| formula | space group | case | theory | E_vac − EF [eV] |
|---|---|---|---|---|
| LaPt2ZnSi | P4/nmm | (001) surface, ending in 2 Zn over Pt | r2SCAN | 3.5 |
| PdSn | Pnma | (101) surface, ending in Sn over Pd2Sn | r2SCAN | 4.5 |
| CaPt3Ga2 | P6/mmm | (10-10) surface, ending in half a plane of CaPt over Ga | r2SCAN | 3.4 |
| GdAl | Cmcm | (001) surface, ending in Al over Gd2Al | r2SCAN | 4.2 |
| Eu3Al2P4(001) surface | C2/c, No. 15 | terminated by a half layer of Eu, with Al beneath | r2SCAN | 2.6 |
| samarium ditelluride (SmTe2) | P4/nmm, No. 129 | (100) face, SmTe2-terminated, with SmTe2 beneath | r2SCAN+rVV10 | 5.3 |
| Ni5Pt6(1-12) surface | P1, No. 1 | Ni5Pt6-terminated, with Ni5Pt6 beneath | r2SCAN | 5.2 |
| VMn | Pm-3m | (111) surface, ending in Mn over V | r2SCAN | 3.9 |
| Sc2Mg2AgAu2Zn | P-4m2 | (101) surface, ending in half a plane of AgZn over 2 Mg | r2SCAN | 3.5 |
| CaAu3Ga(110) surface | Pa-3, No. 205 | Au-terminated, with Ca2Ga (out of Ca2Ga2) and Au beneath | r2SCAN | 3.6 |
| SrFe2P2(103) surface | I4/mmm, No. 139 | Fe-terminated, with P beneath | r2SCAN | 3.6 |
| CsCl-type zirconium cobalt(111) surface | - | Zr-terminated, with Co beneath | r2SCAN | 2.8 |
| V2MoFe | Fm-3m | (111) surface, ending in V over Fe | r2SCAN | 3.7 |
| Mg2Pd3Sn(0001) surface | P-3m1, No. 164 | terminated by a half layer of Sn, with Pd beneath | r2SCAN | 4.7 |
| Nb3Ir(111) surface | Pm-3n, No. 223 | terminated by 3 Nb, with Ir beneath | r2SCAN | 3.7 |
| orthorhombic perovskite calcium iridate(010) surface | - | CaO-terminated, with O beneath | r2SCAN | 3.0 |